Computed values

When gaseous CO(OH)2 (name: carbonic acid) is calculated with ωB97M-V//ωB97X-D3(BJ), the O 2p AO contribution to the ionized MO (vertical ionization) is 98 % and the rms radius of the hole orbital for vertical ionization is 1.3 Å.

We ran r2SCAN+rVV10 on a free-standing (112) film of 8 cation layers cut from tetragonal (P42/nmc) HfO2 (indexed on a 3.6 × 3.6 × 5.2 Å cell, with 1 H2O taken up on each face per 36 Å² cell) (remark: not checked against measurements; it may have no barrier to the lower form; sensitive to the arrangement of H; only metastable) and found that its ⟨d$_{bond}$⟩ in cation layer 7 from the higher-E$_{vac}$ face is 2.101 Å and its ⟨d$_{bond}$⟩ in cation layer 8 from the higher-E$_{vac}$ face is 2.075 Å.

We ran transition-state theory with Eckart tunneling on r2SCAN-D4//ωB97X-D3(BJ) on the gas-phase reaction Si(CH3)3(N(CH3)2) + Si(NH2)(OSiH3)3 → Si(CH3)3(NH2) + Si(OSiH3)3(N(CH3)2) (second reactant: a molecular model of an amino group on oxide; surface modeled: silicon oxynitride) (remark: not checked against measurements; part of the path wasn't followed, so the barrier may be higher) and found that its decadic logarithm of the reaction rate constant in cm³ per molecule per second at 100 °C in the high-pressure limit is -32.1, its decadic logarithm of the reaction rate constant in cm³ per molecule per second at 200 °C in the high-pressure limit is -29.4, its decadic logarithm of the reaction rate constant in cm³ per molecule per second at 300 °C in the high-pressure limit is -27.7 and its decadic logarithm of the reaction rate constant in cm³ per molecule per second at 400 °C in the high-pressure limit is -26.4.

When iron on a lattice site (FeGe) in Ge is calculated with HSE06, the minimum Fe–Ge interatomic distance in charge state 0 is 2.42 Å, the off-center distance of the Fe dopant, charge state 0 is 0.09 Å, the minimum Fe–Ge interatomic distance in charge state -1 is 2.39 Å, the off-center distance of the Fe dopant, charge state -1 is 0.07 Å, the minimum Fe–Ge interatomic distance in charge state -2 is 2.39 Å and the off-center distance of the Fe dopant, charge state -2 is 0.08 Å.

When tetragonal ZrNi$_2$Al$_5$ in I4/mmm, #139 is calculated with r2SCAN + Boltzmann transport (remark: this method missed its lab check), the electrical resistivity due to phonon scattering at 373 K, current along a is 14.4 μΩ cm, the electron-phonon resistivity at 373 K along [001] is 32.9 μΩ cm and the phonon-limited electrical resistivity at 373 K, averaged over directions is 17.7 μΩ cm.

We ran r2SCAN on an O atom (bonded to 1 In, 2 Ga and 1 Zn; 3.48 Å from the defect) at interstitial H (charge +1; as a hydroxyl; nearest metals Ga at 2.4 Å, Zn at 2.5 Å, In at 2.9 Å, Zn at 2.9 Å and Zn at 3.0 Å) in amorphous InGaZnO4 of low density (5.24 g/cm³) (remark: such values missed their lab check; a learned potential made the glass; includes a lasting rearrangement of the glass) and found that its oxygen-17 quadrupolar coupling C_Q is 2.68 MHz and its electric field gradient asymmetry parameter is 0.40.

When S-covered Ru(0001) at a coverage of 1.3 S atoms/nm², starting from the clean surface (0.76 nm^2 surface supercell) is calculated with r2SCAN+rVV10, the avg. Bader partial charge prior to modification, surface Ru binding 1 added S is -0.06 e, the post-modification mean Bader charge of surface Ru bound to 1 added S is 0.08 e, the avg. Ru-Ru back bond length, surface before modification, intact bonds, surface Ru with 1 added S is 2.656 Å and the avg. Ru-Ru back bond length, modified surface, intact bonds, surface Ru with 1 added S is 2.704 Å.

When vacancy-assisted silicon migration in tetragonal CuAl$_2$ in I4/mcm, #140 (Al-site substitutional–vacancy pair, vacancy also on the Al site) is calculated with RPBE on r2SCAN geometries (remark: not checked against measurements), the solute–vacancy binding energy (positive = attractive) is 0.10 eV.

We ran transition-state theory with Eckart tunneling on ωB97M-V//ωB97X-D3(BJ) on the silyl-transfer reaction PtCl₂(CO)₂ + SiH₂Cl₂ → Pt(SiHCl₂)Cl(CO)₂ + HCl in the gas phase (remark: not checked against measurements; a lower saddle may exist) and found that its decadic logarithm of the reaction rate constant in cm³ per molecule per second at 100 °C in the high-pressure limit is -31.4, its decadic logarithm of the reaction rate constant in cm³ per molecule per second at 200 °C in the high-pressure limit is -27.9, its decadic logarithm of the reaction rate constant in cm³ per molecule per second at 300 °C in the high-pressure limit is -25.7 and its decadic logarithm of the reaction rate constant in cm³ per molecule per second at 400 °C in the high-pressure limit is -24.1.

When S on N's site next to interstitial N in wurtzite GaN in P63mc (charge 0, atom: N with 1 S at 1.64 Å and 3 Ga at 1.87 to 2.28 Å, 1.6 Å from the defect) is calculated with HSE06 ΔSCF on r2SCAN geometries (remark: such values missed their lab check), the N 1s core-level shift relative to the perfect crystal is -0.42 eV.

We ran B3LYP-D4/C-PCM on the 1st intermediate of aq. Si-Ge cleavage by HF (SiH$_2$(OH)-Ge(SiH$_3$)$_3$, cluster model for SiGe) (3 further explicit waters, etchant at 1 mol/L, associative path; at this point: adduct) and found that its d(Si–Ge) for the bond to the leaving group is 2.593 Å, its new-bond length d(Si–F) is 1.753 Å and its new bond–leaving group bond angle is 178 °.

We ran transition-state theory on r2SCAN+rVV10 on the reaction Ru(PhEt)(Et-chd) → Ru(PhEt)* + Et-chd (Ru(PhEt)(Et-chd) = (1-ethyl-1,4-cyclohexadiene)(ethylbenzene)ruthenium) at a full inhibitor layer of bis(dimethylamino)dimethylsilane (bound by SiMe2(NMe2)2 + H* → SiC4H12N* + C2H7N; 2.1 per nm²), less one molecule per cell, on amorphous SiO2 with 4.1 OH per nm² (1.45 nm² cell, gas at 10 Pa) (remark: not checked against measurements; from a constrained structure, not a true saddle; one patch of a glass that a learned potential made; the constraint may raise the top; the products lie above the transition state; the reference layer relaxed to a lower form; the slab has a lower form; with estimated vibrations) and found that its log10 A (s⁻¹), reaction from the adsorbed state, 250 °C is 13.1 and its decadic logarithm of the rate coefficient in s⁻¹ for reaction out of the adsorbed state at 250 °C is -17.2.

When Ce-substituted Pbca HfO$_2$ (antipolar orthorhombic), Ce/(all cations) = 9.38% (zero external stress, random alloy modelled by one Hf$_{29}$Ce$_3$O$_{64}$ SQS) is calculated with HSE06 on r2SCAN+rVV10 geometries (remark: not checked against measurements), the highest occupied energy level vs. that of the polar Pca2_1 polymorph, aligned on the anions is -0.11 eV and the conduction band minimum relative to that of the polar Pca21 phase (aligned at the anions) is 0.00 eV.

We ran r2SCAN+rVV10+SOC on titanium adatom on a single layer of SnO in vacuum, with no substrate (remark: the same atoms are lower as another defect; one charge is never the lowest in HSE06 (negative U); such values missed their lab check) and found that its transition level ε(0/-) measured from the VBM is 3.98 eV, its transition level ε(0/-) measured down from the CBM is -0.57 eV and its CTL (0/-1) w.r.t. vacuum is -1.88 eV.

We ran rev-vdW-DF2 on r2SCAN+rVV10 geometries on the reaction Si-N + HF → Si-F + H-N of one molecule with one Si-N bond in Si$_3$N$_4$ in the amorphous state (attack on the Si of an SiN4 unit at one 1.78 Å bond chosen for a low saddle point, leaving N shared by 3 Si at 116° and 125° to that bond) (remark: barely checked against measurements; a learned potential made the glass; probably about 0.2 eV too low, to judge by coupled cluster on molecules; the attacked bond doesn't fully break) and found that its energy of the transition state with respect to the separated reactants (free molecule and glass) is 0.30 eV.

When the gas-phase reaction SiMe3(OEt) → SiHMe3 + MeCHO is calculated with CCSD(T)//PBE0-D3(BJ) (remark: not checked against measurements), the single-step enthalpy barrier at 298 K is 304.9 kJ/mol.

When silicon substituted for carbon near the interface of SiO$_2$ with the (11$\bar{2}$0) face of 4H-SiC (site coordinated to 4 Si in the 4H-SiC layer, at a distance of 2.0 Å from interface 2) is calculated with r2SCAN (remark: one site in one model; includes a wider rearrangement of the stack; not converged with the cell's size; its depth differs with its charge; the same calculation in HSE06 missed its lab check), the E(+2/0) − E$_V$ in terms of the 4H-SiC valence band edge is 0.61 eV.

We ran rev-vdW-DF2 on the cyclo-CCCH$_2$CH$_2$CCH(O)CH$_2$CH$_2$ adsorption structure on Ir(211) and found that its q$_{Bader}$(ads) is -0.84 e, its work function change upon adsorption at one adsorbate per 1.09 nm² is -0.81 eV and its ω$_{max}$ of the adsorbate (harmonic) is 2962 cm-1.

We ran ωB97X-D3(BJ) on the MoO$_2$Br$_2$···Si(OOH)(OSiH$_3$)$_3$ precursor complex en route to MoO(OOSi(OSiH$_3$)$_3$)(OH)Br$_2$ in the gas phase (singlet; second reactant: a molecular model of a hydroperoxide; surface modeled: silica) and found that its length of the H–O bond that is cleaved in the reaction is 0.98 Å, its Mayer bond order of the reaction's scissile H–O bond is 0.93, its Mo–O distance (bond formed in the reaction) is 3.39 Å, its Mo-O Mayer bond order (bond formed by the reaction) is 0.00, its H–O distance (bond formed in the reaction) is 1.94 Å and its H-O Mayer bond order (bond formed by the reaction) is 0.04.

We ran r2SCAN+rVV10 on a free-standing (111) slab of polar orthorhombic (Pca21) Hf$_{0.5}$Zr$_{0.5}$O$_2$ with 8 cation layers ([001] polar axis, Hf and Zr on alternating atomic planes, adsorption of 4 H$_2$O per face plus transfer of 1 H⁺ from the positive to the negative face in each 45 Å² cell) (remark: not checked against measurements) and found that its cation layer 1 effective coordination number (layers numbered from the +P face) is 6.9, its cation layer 2 effective coordination number (layers numbered from the +P face) is 6.8, its cation layer 3 effective coordination number (layers numbered from the +P face) is 6.8, its cation layer 4 effective coordination number (layers numbered from the +P face) is 6.8, its cation layer 5 effective coordination number (layers numbered from the +P face) is 6.8 and its cation layer 6 effective coordination number (layers numbered from the +P face) is 6.8.

We ran G0W0 from r2SCAN + r2SCAN relaxation energies on a rhodium-for-titanium substitution (RhTi) in tetragonal BaTiO$_3$ (remark: the perfect host is probably unstable at 0 K; less sure for a partly filled d or f shell; a charge may not be stable; the host's gap is unsure; not converged with the cell's size; not checked against measurements) and found that its transition level ε(0/-) measured from the VBM is 1.13 eV.

We ran HSE06-D3(BJ)//r2SCAN+rVV10 on the reaction La* + F* + Sn(acac)2(g) → La(acac)* + SnF(acac)(g) at a top La atom (originally bonded to 9 F) on (0001)-oriented LaF$_3$ surface (1.33 nm^2 surface supercell) (remark: not checked against measurements) and found that its reaction energy for uptake of the ligand is -0.38 eV.

We ran RPBE//rev-vdW-DF2 on the loss of one H atom from adsorbed CH$_2$CHCCH$_2$ to the Mo(110) surface, leaving CH$_2$CHCCH* and H* (remark: not checked against measurements) and found that its energy change of the surface reaction, each species adsorbed on its own is -0.69 eV.

When (Ca, Zr)-codoped AlN in the rocksalt structure (8.33% and 8.33% of cation sites, respectively) (zero external stress, random alloy modelled by one Al$_{40}$Ca$_4$Zr$_4$N$_{48}$ SQS) is calculated with LDA (remark: the same calculation in r2SCAN+rVV10 missed its lab check), the energy relative to the wurtzite-type (B4) structure is 174.1 meV per formula unit.